compound	space group	case	theory	result
monoclinic NbSe2Br2	C2/m	-	rVV10	direction-averaged hole mass mh (harmonic mean) 1.544 m_e
trigonal Be2MgN2 (10-11) surface	P-3m1	t_film = 11.4 Å	PBEsol+D3	EA 1.0 eV
rhombohedral MoVF6	R-3	neutral missing vanadium atom (Va(V)), supercell of 32 atoms	HSE	mean outward relaxation of the nearest neighbours around the defect 0.256 angstrom; largest host-atom relaxation distance 0.260 angstrom
monoclinic ZrLa2CaO6	P21/c	F replacing O (FO) (site 3 of 3), substitution level 1/24	HSE	unit-cell edge length a 5.810 angstrom; unit-cell parameter b 5.989 angstrom; lattice parameter c 10.23 angstrom; mean dopant-site bond length (CN = 4) 2.458 angstrom; change in average atomic volume 0.806 %
monoclinic ZnCdMg6O8	C2/m	neutral interstitial F (F(i)), supercell of 32 atoms	HISS	calculated widest band gap in the vicinity of the Fermi level 4.618 eV; calculated gap between the highest occupied and lowest unoccupied levels 4.618 eV; M_tot per cell 1 μB; largest local magnetic moment (spin contribution) 0.558 μB
triclinic CrInBF6	P1	O replacing F (OF) (site 4 of 6), 16.7% O doping	optB86b-vdW	M_tot per cell 3 μB; largest local magnetic moment (spin contribution) 2.986 μB
cubic PdV6Sb	Pm-3	Ag replacing Pd (Ag(Pd)), substitution level 1/4	r²SCAN	average DOS within approximately ±0.4 eV of the Fermi level 1.044 states/eV per atom; spin polarisation near the Fermi level -6.43 %; M_tot per cell 12.89 μB; largest local magnetic moment (spin contribution) 0.475 μB
tetragonal CuRu2NbTa2 (110) surface	P4mm	t_film = 6.4 Å	HSE	vacuum work function 4.4 eV